Simulation summary

[r2SCAN] Au₃N₂Ta₆ (No. 162): incompressibility = 215 GPa
[r2SCAN] CoNi₃Pt₈ (No. 164): incompressibility = 233 GPa
[r2SCAN] Ge₃Ni₃Sm (No. 139): incompressibility = 136 GPa
[r2SCAN] Hf₂Hg (No. 194): incompressibility = 106 GPa
[r2SCAN] Ca₆Hf₁₃N₁₉ (No. 148): incompressibility = 213 GPa
[r2SCAN] I₂Mg₃Te₂ (No. 164): incompressibility = 19 GPa
[r2SCAN] Na2NbSbO6 (P21/c): incompressibility = 140 GPa
[r2SCAN] GaMo₃Si₅ (No. 42): incompressibility = 208 GPa